r2SCAN+rVV10 run on polar Pca2₁ phase of ZrO₂ with 6.25 cat.% Sc and compensating vacancies on 1.56% of O sites, (001) film at -3% biaxial strain, one quasi-random Zr30Sc2O63 cell finished: mean Bader charge of Sc = 2.10 e, mean Bader charge of Zr = 2.68 e, mean Bader charge of O = -1.34 e
r2SCAN+rVV10 run on scandium-doped tetragonal HfO₂ (space group P42/nmc) with Sc on 6.25% of its cation sites and compensating vacancies on 1.56% of its O sites, clamped to the polar phase's (111) plane at +2% biaxial strain, in its own lowest orientation, one quasi-random Hf30Sc2O63 cell (remark: the tetragonal cell is distorted, and is tetragonal only on average) finished: mean Bader charge of Sc = 2.11 e, mean Bader charge of Hf = 2.73 e, mean Bader charge of O = -1.37 e